r2SCAN+rVV10 run on β′-molybdenum(VI) oxide (P2_1/c), Na-for-Mo substitution (6-fold site), 1/8 substitution (remark: doubtful: it includes the strain energy of another functional's geometry) finished: ΔE_sub = 11.58 eV
SOGGA run on AuTi3C (Pm-3m), Hf-for-Ti substitution, 1/21 substitution (remark: doubtful: it includes the strain energy of another functional's geometry) finished: ΔE_sub = 0.17 eV
r2SCAN+SOC run on TiAgZn6 (P4/mmm), Au substituting for Zn (next to 2 Ag, 2 Ti and 8 Zn), 1 in 24 (remark: doubtful: it includes the strain energy of another functional's geometry) finished: ΔE_sub = -0.53 eV
PET-OMat-S (machine-learned potential) run on Al4Ga3Ba (P4/mmm), Ca-for-Ba substitution, 1/4 substitution finished: ΔE_sub = 0.37 eV
PET-OMat-S+D3(BJ) (machine-learned potential) run on Al5InP6 (C222), Si-for-P substitution (next to 3 Al and 1 In), 1/12 substitution finished: ΔE_sub = 2.24 eV
r2SCAN+D3(BJ)-ATM run on TiHfV4O10 (Amm2), N-for-O substitution (next to 1 Hf and 2 V), 1/30 substitution (remark: doubtful: it includes the strain energy of another functional's geometry) finished: ΔE_sub = 3.25 eV
r2SCAN+D3(BJ) run on GaPSe4 (P-1), S-for-Se substitution (site 2 of 4), 1/24 substitution finished: ΔE_sub = -0.35 eV
HSE06+D3(BJ) run on SbAsTe3 (Pnma), I-for-Te substitution (next to 1 As and 2 Sb), 1/24 substitution (remark: doubtful: it includes the strain energy of another functional's geometry) finished: ΔE_sub = 0.06 eV
PET-OMat-S (machine-learned potential) run on Zn9Zr2Y (C2/m), Hf-for-Zr substitution, 1/6 substitution finished: ΔE_sub = 0.26 eV
MACE-MPA-0 (machine-learned potential) run on Pd2ZrSi2 (I4/mmm), Ge-for-Si substitution, 1/10 substitution finished: ΔE_sub = 0.49 eV
LDA run on Ag3Zr3S8 (R-3m), In-for-Ag substitution (6-fold site), 1/6 substitution (remark: doubtful: it includes the strain energy of another functional's geometry) finished: ΔE_sub = -2.05 eV
SCAN+rVV10 run on TeSe2, Ta-for-Te substitution in a sheet, 1/16 substitution (remark: doubtful: it includes the strain energy of another functional's geometry) finished: ΔE_sub = -2.10 eV
r2SCAN+SOC run on AuIrSr2C (P4/mmm), K-for-Sr substitution, 1/12 substitution (remark: doubtful: it includes the strain energy of another functional's geometry) finished: ΔE_sub = 1.75 eV
r2SCAN+D3(BJ) run on RaB2SnO6 (R-3), S-for-O substitution, 1/18 substitution (remark: doubtful: it includes the strain energy of another functional's geometry) finished: ΔE_sub = 3.47 eV
PET-OMat-S (machine-learned potential) run on cubic BAs (F-43m), Fe substituting for B, 1 in 27 finished: ΔE_sub = 2.10 eV
r2SCAN run on RhTa (P4/nmm), Sn-for-Ta substitution, 1/16 substitution finished: ΔE_sub = 0.98 eV